| compound | space group | system | functional | remark | solute–vacancy binding enthalpy at 0 K (positive when the pair is bound) [eV] |
|---|---|---|---|---|---|
| NbC | Fm3̄m, No. 225 | vacancy-mediated migration of indium, substituting for Nb, as a complex with a vacant Nb site | optB86b-vdW on r2SCAN geometries | not checked against measurements | -0.14 |
| NbSi₂ | P6₂22, No. 180 | vacancy-mediated migration of tungsten, substituting for Nb, as a complex with a vacant Nb site | PBEsol on r2SCAN geometries | not checked against measurements | 0.20 |